Computed values

## rhombohedral BaSb₂B₂O₇ [R32], Hg at the B position, site fraction 1/6
HSE results
substitutional energy: 7.7 eV

## HfTi3As2P2 [P3m1]
r²SCAN results
unit-cell parameter a: 3.598 Å
cell length c: 12.04 Å
D_calc: 6.568 g/cm^3
average nearest-neighbor distance ⟨d_NN⟩: 2.510 Å
minimum interatomic distance: 2.446 Å

## AlCa₂Sr, (110) thin film, thickness ≈ 8 Å, indices referred to the ordered cell
GGA-PBEsol results
unit-cell parameter a: 5.450 Å
b-axis lattice constant: 9.415 Å
average nearest-neighbor distance ⟨d_NN⟩: 3.358 Å
thickness between the outermost atoms: 5.754 Å

## Hf3C2Sb [P63/mmc], neutral Hf interstitial, 36-atom cell, from the pure elements
r²SCAN results
remark: doubtful: the cell, or its vacuum, may be too small for this result
defect formation energy: 4.9 eV